Calculations on rhombohedral VMo4 in No. 166 with PET-OMat-S (machine-learned potential) (remark: without LO-TO splitting) yield a highest zone-center phonon of 252 cm⁻¹.